{"compound": "gaseous ZrCp(NMe2)3", "system": "name: (cyclopentadienyl)tris(dimethylamido)zirconium", "method": "ωB97M-V//ωB97X-D3(BJ)", "remark": "the ion is at best metastable", "proportion of Zr 4d character in the extra electron's orbital in the optimised anion structure [%]": 77, "proportion of C 2p character in the extra electron's orbital in the optimised anion structure [%]": 14, "root-mean-square radius of the excess electron's orbital at the optimized anion geometry [angstrom]": 1.8}
{"compound": "gaseous ZrCl(OMe)3", "system": "name: chlorotrimethoxozirconium", "method": "ωB97M-V//ωB97X-D3(BJ)", "remark": "the ion is at best metastable", "proportion of Zr 4d character in the extra electron's orbital in the optimised anion structure [%]": 63, "proportion of Zr 5s character in the extra electron's orbital in the optimised anion structure [%]": 28, "root-mean-square radius of the excess electron's orbital at the optimized anion geometry [angstrom]": 1.9}
{"compound": "gaseous ZrMe", "system": "name: methylzirconium", "method": "ωB97M-V//ωB97X-D3(BJ)", "proportion of Zr 4d character in the extra electron's orbital in the optimised anion structure [%]": 94, "root-mean-square radius of the excess electron's orbital at the optimized anion geometry [angstrom]": 1.5}
{"compound": "gaseous Zr(NH2)2(NMe2)2", "system": "name: diamidobis(dimethylamido)zirconium", "method": "ωB97M-V//ωB97X-D3(BJ)", "remark": "more diffuse functions might bind the anion more; the ion is at best metastable", "proportion of Zr 4d character in the extra electron's orbital in the optimised anion structure [%]": 68, "proportion of Zr 5s character in the extra electron's orbital in the optimised anion structure [%]": 17, "added-electron orbital character not attributable to occupied free-atom shells (geometry-optimized anion) [%]": 5, "root-mean-square radius of the excess electron's orbital at the optimized anion geometry [angstrom]": 2.1}
{"compound": "gaseous Zr(NH2)2(NMe2)", "system": "name: diamido(dimethylamido)zirconium", "method": "ωB97M-V//ωB97X-D3(BJ)", "proportion of Zr 4d character in the extra electron's orbital in the optimised anion structure [%]": 46, "proportion of Zr 5s character in the extra electron's orbital in the optimised anion structure [%]": 40, "added-electron orbital character not attributable to occupied free-atom shells (geometry-optimized anion) [%]": 10, "root-mean-square radius of the excess electron's orbital at the optimized anion geometry [angstrom]": 2.5}
{"compound": "gaseous ZrCl3(NCO)", "system": "name: trichloro(isocyanato)zirconium", "method": "ωB97M-V//ωB97X-D3(BJ)", "proportion of Zr 4d character in the extra electron's orbital in the optimised anion structure [%]": 70, "proportion of Cl 3p character in the extra electron's orbital in the optimised anion structure [%]": 10, "proportion of Zr 5s character in the extra electron's orbital in the optimised anion structure [%]": 8, "added-electron orbital character not attributable to occupied free-atom shells (geometry-optimized anion) [%]": 7, "root-mean-square radius of the excess electron's orbital at the optimized anion geometry [angstrom]": 1.7}
{"compound": "gaseous ZrCpCl2", "system": "name: dichloro(cyclopentadienyl)zirconium", "method": "ωB97M-V//ωB97X-D3(BJ)", "remark": "a ground state's spin is unsure", "proportion of Zr 4d character in the extra electron's orbital in the optimised anion structure [%]": 71, "proportion of C 2p character in the extra electron's orbital in the optimised anion structure [%]": 15, "proportion of Cl 3p character in the extra electron's orbital in the optimised anion structure [%]": 8, "added-electron orbital character not attributable to occupied free-atom shells (geometry-optimized anion) [%]": 5, "root-mean-square radius of the excess electron's orbital at the optimized anion geometry [angstrom]": 1.8}
{"compound": "gaseous ZrCl3(NSi2H6)", "system": "name: trichloro(disilylamido)zirconium", "method": "ωB97M-V//ωB97X-D3(BJ)", "proportion of Zr 4d character in the extra electron's orbital in the optimised anion structure [%]": 71, "proportion of Cl 3p character in the extra electron's orbital in the optimised anion structure [%]": 10, "proportion of Zr 5s character in the extra electron's orbital in the optimised anion structure [%]": 7, "added-electron orbital character not attributable to occupied free-atom shells (geometry-optimized anion) [%]": 7, "root-mean-square radius of the excess electron's orbital at the optimized anion geometry [angstrom]": 1.7}
{"compound": "gaseous ZrCl3(NHtBu)", "system": "name: (tert-butylamido)trichlorozirconium", "method": "ωB97M-V//ωB97X-D3(BJ)", "proportion of Zr 4d character in the extra electron's orbital in the optimised anion structure [%]": 76, "proportion of Cl 3p character in the extra electron's orbital in the optimised anion structure [%]": 10, "proportion of Zr 5s character in the extra electron's orbital in the optimised anion structure [%]": 4, "added-electron orbital character not attributable to occupied free-atom shells (geometry-optimized anion) [%]": 7, "root-mean-square radius of the excess electron's orbital at the optimized anion geometry [angstrom]": 1.6}
{"compound": "gaseous ZrCpBr2", "system": "name: dibromo(cyclopentadienyl)zirconium", "method": "ωB97M-V//ωB97X-D3(BJ)", "remark": "a ground state's spin is unsure", "proportion of Zr 4d character in the extra electron's orbital in the optimised anion structure [%]": 71, "proportion of C 2p character in the extra electron's orbital in the optimised anion structure [%]": 14, "proportion of Br 4p character in the extra electron's orbital in the optimised anion structure [%]": 9, "added-electron orbital character not attributable to occupied free-atom shells (geometry-optimized anion) [%]": 5, "root-mean-square radius of the excess electron's orbital at the optimized anion geometry [angstrom]": 1.8}
{"compound": "gaseous ZrF2(NMe2)2", "system": "name: bis(dimethylamido)difluorozirconium", "method": "ωB97M-V//ωB97X-D3(BJ)", "remark": "the ion is at best metastable", "proportion of Zr 4d character in the extra electron's orbital in the optimised anion structure [%]": 53, "proportion of Zr 5s character in the extra electron's orbital in the optimised anion structure [%]": 32, "proportion of N 2p character in the extra electron's orbital in the optimised anion structure [%]": 7, "added-electron orbital character not attributable to occupied free-atom shells (geometry-optimized anion) [%]": 6, "root-mean-square radius of the excess electron's orbital at the optimized anion geometry [angstrom]": 2.0}
{"compound": "gaseous ZrCl2(OMe)2", "system": "name: dichlorodimethoxozirconium", "method": "ωB97M-V//ωB97X-D3(BJ)", "proportion of Zr 4d character in the extra electron's orbital in the optimised anion structure [%]": 66, "proportion of Zr 5s character in the extra electron's orbital in the optimised anion structure [%]": 22, "proportion of O 2p character in the extra electron's orbital in the optimised anion structure [%]": 4, "added-electron orbital character not attributable to occupied free-atom shells (geometry-optimized anion) [%]": 4, "root-mean-square radius of the excess electron's orbital at the optimized anion geometry [angstrom]": 1.8}